First-principles data

Within r2SCAN+rVV10, Pmc2_1 AlInN2(010) [wurtzite (10-10)] deposited on P6_3mc ZnO(0001)A, coincidence cell 3 is found to have an interfacial work of separation of 2.37 J/m², a smallest cross-interface atomic separation of 1.97 Å and an interface dipole of 0.791 eV. Within r2SCAN+rVV10, Fm-3m Cu(111) deposited on R-3m NaLuS2(0001) (remark: this method failed a lab check: work of separation) is found to have an interfacial work of separation of 0.453 J/m². Within r2SCAN+rVV10, Fm-3m PbS(100) deposited on P6_3/mmc InSe(0001), coincidence cell 2 is found to have an interfacial work of separation of 0.309 J/m², a smallest cross-interface atomic separation of 3.41 Å and an interface dipole of -0.0963 eV. I-42m Cu2CdSnS4(001) deposited on Pm-3m SrTiO3(100) was studied in r2SCAN+rVV10, where its interfacial work of separation equals 0.873 J/m², its smallest cross-interface atomic separation equals 1.94 Å and its interface dipole equals -0.134 eV. Within r2SCAN+rVV10, P21 Te2O5(001) on P21/c HfO2(10-1) is found to have an interfacial work of separation of 1.33 J/m², a smallest cross-interface atomic separation of 1.94 Å and an interface dipole of 0.293 eV. Within r2SCAN+rVV10 with HSE06 band edges, MgI2 on GaGeTe is found to have a conduction-band offset (MgI2 minus GaGeTe) of 1.19 eV. Within r2SCAN+rVV10, Fd-3m YNi2(110) deposited on Fd-3m Ge(110) (remark: this method failed a lab check: work of separation) is found to have an interfacial work of separation of 3.21 J/m². P4/nmm ThOSe(001) on Pm-3m BaSnO3(100) was studied in r2SCAN+rVV10, where its interfacial work of separation equals 0.707 J/m², its smallest cross-interface atomic separation equals 2.80 Å and its interface dipole equals -0.844 eV.